| Crystal | System | Functional | Lowest optical phonon at the zone centre (negative if imaginary) [cm⁻¹] |
|---|---|---|---|
| Cd2SSe | sheet | PET-OMAD-S (machine-learned potential) | 53.40 |